First-principles data

We ran SCAN+rVV10 on Ti2PtNiSi2 (R3m, No. 160) (under uniaxial strain of +2.4% in the [11-20] direction) and found that its strain-induced change in total energy is 6.642 meV/atom and its longitudinal stress in uniaxial tension (+) or compression (−) is 5.719 GPa.

We ran rev-vdW-DF2 on nitrogen (P-1, No. 2) (uniaxial [010] strain of +1.5%, laterally clamped) and found that its electron effective mass m* is 1.37 m₀.

We ran r²SCAN on Sr4Ru2CoNiSi4 (C2, No. 5) and found that its calculated band gap Eg is 0.00 eV.

We ran GGA-PBEsol on PdCo2Pt5Ni2 (P2/m, No. 10) and found that its longitudinal sound speed in the polycrystalline material is 4.869 km s⁻¹, its polycrystalline shear wave velocity is 2.516 km s⁻¹ and its Debye temperature (elastic) is 353.9 K.

When RuN3O3Br (P63mc, No. 186) is calculated with HSE06+D3, the calculated band gap Eg is 2.15 eV.

We ran GGA-PBEsol on Na3VTe4 (P-43m, No. 215) (lattice parameters set to Ag3VTe4 values) and found that its calculated minimum direct band gap is 0.774 eV.

We ran PBEsol+SOC on AcAuTeO6 (P312) (remark: doubtful: a missing or small moment may come from starting with too little spin, or none) and found that its density of states N(E) averaged over approximately EF ± 0.2 eV is 0.871 states/eV per atom.

When CoPd4Zn (P4/mmm, No. 123) (under 3 GPa) is calculated with PBEsol+SOC, the density of states N(E) averaged over approximately EF ± 0.2 eV is 0.776 states/eV per atom, the largest local spin magnetic moment μ_spin is 2.012 μB and the largest absolute orbital contribution to an atom's magnetic moment is 0.101 μB.

When RuCu4Ni4 (I4/mmm, No. 139) is calculated with r2SCAN+rVV10, the density of states N(E) averaged over approximately EF ± 0.2 eV is 0.795 states/eV per atom, the spin polarisation of the electronic states near the Fermi level is -57.73 % and the largest local spin magnetic moment μ_spin is 1.609 μB.

When Y5SeP4 (R-3m, No. 166) is calculated with PET-MAD-S 1.6 (machine-learned potential), the bulk elastic modulus is 75 GPa.

We ran GGA-PBEsol on Mn5FeCo4 (P4/mmm, No. 123) (remark: without LO-TO splitting) and found that its ω_max(Γ) is 312 cm^-1.

When Ca2RuAg3O6 (C2/m, No. 12) is calculated with r²SCAN, the magnetization M is 0.25 Bohr magnetons per atom.

When VCrMnGe (F-43m, No. 216) (under uniaxial strain of -1.2% in the [110] direction) is calculated with PET-OMat-S (machine-learned potential), the V/N is 12.4 Å³ per atom.

We ran mBEEF on HfSn4S8Se2 (P3m1, No. 156) (remark: doubtful: it includes the strain energy of another functional's geometry) and found that its formation enthalpy is -0.63 eV per atom.

When simple cubic phosphorus is calculated with r2SCAN+D3(BJ), the density of states N(E) averaged over approximately EF ± 0.4 eV is 0.345 states/eV per atom.

We ran r2SCAN+rVV10 on Ti3HfSSe7 (Cm, No. 8) and found that its avg. NN distance at the Ti site (6 neighbors) is 2.554 Å.

We ran PET-OMat-S (machine-learned potential) on Zn2Co (C2/m, No. 12) and found that its formation enthalpy is -0.01 eV per atom.

We ran r²SCAN on Cd5Zn3S7Te (Cm, No. 8) and found that its V/N is 24.1 Å³ per atom.

When Ba2SnP2 (Immm, No. 71) is calculated with MACE-MPA-0 (machine-learned potential), the V/N is 28.8 Å³ per atom.

When silicon tetrafluoride (C2/c, No. 15) is calculated with LC-ωPBE, the calculated minimum direct band gap is 16.17 eV.

When O1-nickel dioxide (P-3m1, No. 164) (under uniaxial strain of -1.6% in the [1-100] direction) is calculated with HSE06+D3 (remark: doubtful), the electron effective mass m* is 0.85 m₀.

When In4Te2SeS (R3m) is calculated with r2SCAN+D4, the formation enthalpy is -0.55 eV per atom.

When In2AlAs2Sb (P-3m1, No. 164) (lattice parameters set to In2AlP2Sb values) is calculated with r²SCAN, the average distance from each atom to its closest neighbor is 2.727 Å and the avg. NN distance at the As site (6 neighbors) is 2.687 Å.

When CeMn3B2 (P6/mmm, No. 191) is calculated with PET-OMat-S (machine-learned potential), the second-order elastic constant C44 is 109.7 GPa, the Poisson's ratio νH in the Hill approximation is 0.281, the longitudinal sound speed in the polycrystalline material is 5.779 km s⁻¹, the polycrystalline shear wave velocity is 3.190 km s⁻¹ and the Debye temperature (elastic) is 464.3 K.

We ran HSE06 on Hg3Zn3SSe5 (P3m1, No. 156) ((0001) plane strained biaxially by +3.6%, remaining dimensions unchanged) and found that its calculated minimum direct band gap is 0.542 eV.

We ran HSE06 on In2Al2P3Sb (R3m, No. 160) and found that its calculated minimum direct band gap is 0.296 eV.

When Sc4Mn2Fe2Si3Ge (Pm, No. 6) ((010)-plane biaxial strain: +1.5%) is calculated with HSE06, the density of states N(E) averaged over approximately EF ± 0.4 eV is 0.317 states/eV per atom, the spin polarisation of the electronic states near the Fermi level is -40.04 % and the largest local spin magnetic moment μ_spin is 3.965 μB.

We ran vdW-DF-cx on Ti2TaMoGeSi (Pm) (+3.6% shear strain between [001] and [010]) and found that its density of states N(E) averaged over approximately EF ± 0.4 eV is 0.700 states/eV per atom.

When Rb2K2CdBi2 (R-3m, No. 166) is calculated with HSE06, the calculated band gap Eg is 0.82 eV.

We ran HSEsol on TaTi2Se6 (C2/m, No. 12) ((001)-plane biaxial strain: -1.2%) and found that its density of states N(E) averaged over approximately EF ± 0.2 eV is 0.295 states/eV per atom.

We ran r²SCAN on Mg6MnAs2 (P3, No. 143) (remark: doubtful) and found that its total energy with respect to the P-62m configuration with 50% unlike-atom pairs is 39.15 meV/atom.

We ran r2SCAN+rVV10 on Ge3In2Te6 (R-3m, No. 166) (lattice parameters set to Ge3Bi2Te6 values) and found that its average distance from each atom to its closest neighbor is 2.951 Å and its avg. NN distance at the In site (6 neighbors) is 3.040 Å.